Calculated properties

Formula	System	Method	Remark	Decades of uptake selectivity, oxidised W over SiO₂, at 150 °C	Decades of uptake selectivity, oxidised W over SiO₂, at 250 °C	Decades of uptake selectivity, oxidised W over SiO₂, at 350 °C
a-WO₃ (4.1 OH/nm², model of W native oxide) vs. a-SiO₂ (4.1 OH/nm²)	initial uptake of dimethylbis(methylcyclopentadienyl)hafnium with no inhibitor, precursor at 10 Pa	transition-state theory on HSE06-D3(BJ)//r2SCAN+rVV10 (no better than guessing on published processes)	r2SCAN+rVV10 missed its lab check on sticking probabilities; first steps on ideal surfaces, not a film's selectivity; one patch of a glass that a learned potential made; the slab has a lower form; this approach missed its lab check on selectivity	0.2	1.1	1.8